Simulation summary

When the complex formed by a W substitutional on In and an interstitial F atom in InGaZnO₄ (IGZO) in P2/m, no. 10 (cation-ordered phase, lowest-total-energy configuration at each defect charge) is calculated with DD-r2SCAN (remark: not checked against measurements), the relaxation volume (charge +1, Fermi level at the valence band top) is 7.2 Å³ and the relaxation volume (charge +1, Fermi level at the conduction band bottom) is 10.9 Å³.
We ran r²SCAN on the complex formed by a native O interstitial and a native O interstitial in monoclinic gallium(III) oxide (global-minimum configuration found for each charge state) (remark: not checked against measurements) and found that its relaxation volume (charge +2, Fermi level at the valence band top) is 15.6 Å³, its relaxation volume (charge +2, Fermi level at the conduction band bottom) is 30.0 Å³, its slope of the formation energy with tensile biaxial strain in the (001) plane (charge +2, Fermi level at the valence band top) is -207 meV/% and its slope of the formation energy with tensile strain under uniaxial stress along [100] (charge +2, Fermi level at the valence band top) is 2 meV/%.